First-principles data

With r2SCAN+D4, we obtain for Bi1 I2 Li1 S1 (space group P3m1, no. 156) a density of 5.17 g/cm³.
Calculations on Cs1 F3 K2 Nb1 O3 Tl1 (space group I4mm, no. 107) with r2SCAN+rVV10 yield a volume of 18 Å³/atom.
Calculations on Ag1 In5 Rh4 (space group P4/m, no. 83) with HSE06 yield a calculated band gap of 0.0 eV.
Calculations on B6 Hf1 Ta1 Y1 (space group P-6m2, no. 187) with r²SCAN yield a formation energy of -0.8 eV/atom.
Calculations on Be8 S3 Se7 Zn2 (space group P1, no. 1) with r2SCAN+rVV10 yield a formation energy of -1.0 eV/atom.
With r²SCAN, we obtain for BaSi2S5 (space group R-3c) a net magnetic moment of 0.0 μB/atom.
With r2SCAN+rVV10, we obtain for a (102)-oriented surface of Cu1 S2 Tb1 (space group P2₁/c, no. 14) a surface energy of 0.7 J/m2.
Calculations on scandium carbodiimide (space group R-3c, no. 167) with r²SCAN yield a net magnetic moment of 0.0 μB/atom.
With r2SCAN+U, we obtain for the (101) surface of Ba3Fe2TiO8 (space group P4/mmm) a surface energy of 1.0 J/m2.
Calculations on interstitial H in B2AsP (space group Cmmm) with r2SCAN, against HSE06's band edges yield a defect's donor level, below the conduction-band bottom of 0.81 eV, a defect's acceptor level, above the valence-band top of 0.78 eV, a defect's deepest level, from the nearer band edge of 0.39 eV and a formation energy of interstitial H⁺ at the valence-band top of 2.05 eV.
Calculations on a (011)-oriented surface of copper metasilicate (space group P-1, no. 2) with r2SCAN+U+rVV10 yield a surface energy of 1.2 J/m2.
With r2SCAN+rVV10, we obtain for O8 Pt1 Sn3 (space group Pmn2₁, no. 31) a shear modulus of 98 GPa and a Young's modulus of 256 GPa.
Calculations on Ti5ZnSb2 (space group I4/mcm) with r2SCAN+rVV10 yield a formation energy of -0.5 eV/atom.
With r²SCAN, we obtain for MgIn14TcO24 (space group P1) a formation energy of -1.9 eV/atom.
With r2SCAN+rVV10, we obtain for Li3 Mo6 Te8 (space group P1, no. 1) (no spin) a volume of 23 Å³/atom.
With r²SCAN, we obtain for Co2 Hf3 Sc1 (space group Fd-3m, no. 227) a bulk modulus of 116 GPa.